Simulation summary

Cl(S) in orthorhombic AgGaOS [Pmm2, no. 25] (dopant: Cl, 12.5%) was studied in PBE+D3(BJ), where its lattice parameter along the a axis equals 3.301 angstrom, its unit-cell parameter b equals 3.629 angstrom, its c-axis length equals 5.843 angstrom, its mean dopant-site bond length (CN = 4) equals 2.672 angstrom and its change in average atomic volume equals 1.429 %.
O(N) (next to 4 Hf and 2 Zr) in tetragonal ordered Hf₀.₅Zr₀.₅N [P4/mmm, no. 123] (1/16 substitution) was studied in DFT (PBEsol), where its lattice parameter along the a axis equals 3.200 angstrom, its c-axis length equals 4.523 angstrom, its mean dopant-site bond length (CN = 6) equals 2.348 angstrom and its change in average atomic volume equals 0.146 %.
rhombohedral MnBi₂S₂Te₂ [R3m, no. 160] was studied in rev-vdW-DF2, where its lattice parameter along the a axis equals 4.109 angstrom and its c-axis length equals 39.08 angstrom.
Within DFT (PBE), N(C) (next to 1 Si and 3 Ta) in hexagonal TaSiC₂ [P6₃mc, no. 186] (1/16 substitution) is found to have a lattice parameter along the a axis of 3.203 angstrom, a c-axis length of 11.13 angstrom, a mean dopant-site bond length (CN = 4) of 1.992 angstrom and a change in average atomic volume of -0.576 %.
As(S) in cubic ReSTe [F4̄3m, no. 216] (dopant: As, 25%) was studied in DFT (PBEsol), where its lattice parameter along the a axis equals 10.05 angstrom, its mean dopant-site bond length (CN = 3) equals 2.484 angstrom and its change in average atomic volume equals 0.276 %.
orthorhombic Ba₂TiNbO₆ [Cmmm, no. 65] was studied in DFT (r2SCAN), where its lattice parameter along the a axis equals 8.093 angstrom, its unit-cell parameter b equals 8.097 angstrom and its c-axis length equals 4.056 angstrom.
Al substituting for Zn (next to 3 S and 1 Se) in Zn2SSe [R3m] (1 in 14) was studied in DFT (r2SCAN), where its lattice parameter along the a axis equals 3.943 angstrom, its c-axis length equals 19.17 angstrom, its mean dopant-site bond length (CN = 4) equals 2.346 angstrom and its change in average atomic volume equals 1.873 %.
Te(Sb) (next to 4 Al) in monoclinic ordered Ga₀.₂₅Al₀.₇₅P₀.₂₅Sb₀.₅As₀.₂₅ [Pm, no. 6] (1/8 substitution) was studied in DFT (r2SCAN), where its lattice parameter along the a axis equals 6.768 angstrom, its unit-cell parameter b equals 4.151 angstrom, its c-axis length equals 7.212 angstrom, its mean dopant-site bond length (CN = 4) equals 2.742 angstrom and its change in average atomic volume equals 0.462 %.